First-principles data

* cubic NiAl (nickel monoaluminide) in Pm-3m, F interstitial migration, HF/H2 atmosphere at 1 bar per gas, treated as a dilute solid solution with no compound precipitation: r²SCAN + harmonic transition-state theory (remark: not checked against measurements) log10 permeability in atoms/(m·s) at 100 °C -25.8, log10 permeability in atoms/(m·s) at 400 °C -6.3, log10 permeability in atoms/(m·s) at 800 °C 2.9
* cubic Rh (rhodium metal) in Fm-3m, Cl interstitial migration, HCl/H2 atmosphere at 1 bar per gas, treated as a dilute solid solution with no compound precipitation: r²SCAN + harmonic transition-state theory (remark: not checked against measurements; the small cell strains the interstitial, raising its energy; the small cell strains the saddle, raising its energy) log10 permeability in atoms/(m·s) at 100 °C -85.3, log10 permeability in atoms/(m·s) at 400 °C -39.7, log10 permeability in atoms/(m·s) at 800 °C -18.4
* cubic Ir (iridium) in Fm-3m, I interstitial migration, I displaces a lattice Ir atom and takes its site en route, HI and H2 partial pressures of 1 bar each, dilute-solution approximation, compound formation neglected: r²SCAN+rVV10 + harmonic transition-state theory on rescaled r²SCAN geometries and vibrations (remark: not checked against measurements; the small cell strains the interstitial, raising its energy; the small cell strains the saddle, raising its energy) log10 permeability in atoms/(m·s) at 100 °C -180.0, log10 permeability in atoms/(m·s) at 400 °C -92.3, log10 permeability in atoms/(m·s) at 800 °C -51.5